Calculated properties

compound	space group	case	theory	result
(0001) A-lanthanum(III) oxide surface	-	6.2 Å thick film	DFT-PBE	average nearest-neighbor distance ⟨d$_{NN}$⟩ 2.434 Å; slab thickness between the outermost nuclei 4.288 Å; separation of the closest pair of atoms 2.358 Å
MnFeGaBi	Pmn21	-	MACE-MPA-0 (machine-learned potential)	wavenumber of the lowest-lying optical phonon at the Brillouin zone centre (negative if imaginary) 55.95 cm⁻¹